First-principles data

Q: What does r2SCAN+rVV10 give for an N atom (in C6H18N3Zr; bonded to 2 C and Zr) of the adsorbed product of the step Zr(NMe2)4 → Zr(NMe2)3* + NMe2* on bare TiN(100) (coverage 0.86 per nm²) (remark: the program warned about the relaxation's electronic state; the product may have lower forms)?
A: The min. N-C bond distance is 1.44 Å, the maximum bond distance r_max(N–C) is 1.45 Å, the internuclear distance of the nitrogen-zirconium bond is 2.05 Å and the height z (z = 0 at the top heavy atom of the adsorbate-free surface) is 3.5 Å.

Task: estimate the r2SCAN+rVV10 result for an N atom (in C9H17N2Zr; bonded to 2 C and Zr) of the adsorbed product of the step O-H* + ZrCp(NMe2)3 → O-Zr(C5H5)(NMe2)2* + HNMe2 on hydroxylated (111) surface of bixbyite-type In2O3 with a bridging OH coverage of 3.4 nm⁻² (θ = 0.56 nm⁻²) (remark: the product may have lower forms).
Answer: min. N-C bond distance 1.47 Å, maximum bond distance r_max(N–C) 1.48 Å, internuclear distance of the nitrogen-zirconium bond 2.16 Å and height z (z = 0 at the top heavy atom of the adsorbate-free surface) 1.2 Å

Q: What does r2SCAN+rVV10 give for an N atom (bonded to 2 C and Al, and to Ru of the surface; one of 2 alike) of intact adsorbed Al(NMe2)3 on Ru(0001), with a full layer of H in fcc hollows (coverage 0.99 per nm²) (remark: a bond of the surface opens)?
A: The min. N-C bond distance is 1.46 Å, the maximum bond distance r_max(N–C) is 1.47 Å, the internuclear distance of the nitrogen-aluminum bond is 1.89 Å, the adsorbate–substrate bond distance d(N–Ru) is 2.53 Å and the height z (z = 0 at the top heavy atom of the adsorbate-free surface) is 2.6 Å.